Compound  Symmetry  Case  Theory  Calculated electronic band gap [eV]  lab value
In2NP  P3m1  P3m1 ordering, 12% unlike pairs  LDA  0.00  -
CaMgCoGa2  P4/mmm  -  PBEsol+DMFT  0.00  -
VC  P-6m2  -  GW (G0W0 from PBEsol)  0.00  VC (NaCl type, Fm-3m): band gap 0 eV (a metal, no gap)
C4H10N4Se2  P2_1/c  -  HSE06+D3  3.66  -
LaPd4Zn  F-43m  -  HSE06  0.00  -
C2H6Zn  P2_1/c  in the C2H6Cd lattice  HSE06+D3  5.38  -
SrNiO3  P6_3mc  (11-20)-plane biaxial strain: -0.75%  WC  1.13  -
PbZnTe2  P4/mmm  -  LDA  0.00  -
C6Cl2N4S2  P2_1/c  at p = 6 GPa  HSE06+D3  1.31  -
Pb3CdSe4  Amm2  at p = 2 GPa  GW (G0W0 from HSE06)  0.84  -
SrPtO3  P6_3/mmc  -  r2SCAN  2.04  -
tetragonal PbBi2Ta2O9  -  -  HSE06  2.96  -
HfTiVTe6  P3m1  (0001)-plane biaxial strain: -0.8%  r2SCAN+D3(BJ)  0.00  -
CAl4Cl6O  R3m  at p = 1 GPa  HSE06+D3  3.33  -
AgHg2GaTe4  I-42m  (001)-plane biaxial strain: -1.5%  PBEsol  0.00  -
LaPS  Pnma  -  r2SCANh  0.89  -